Ni4AuCuSn2 (space group R-3m, rhombohedral), iron on the nickel site (next to 1 Au, 3 Cu, 6 Ni and 4 Sn), 25% Fe
functional: DFT (PBEsol)
length of lattice vector a: 4.246 Å
lattice constant c: 21.03 Å
mean distance between the dopant and its 14 nearest neighbours: 2.758 Å
ΔV/V (per-atom volumes): 1.051 %

Nb2CP MAX phase, bromine on the phosphorus site, 1 in 8
functional: DFT (r2SCAN)
length of lattice vector a: 3.324 Å
lattice constant c: 11.59 Å
mean distance between the dopant and its 6 nearest neighbours: 2.728 Å
ΔV/V (per-atom volumes): 1.592 %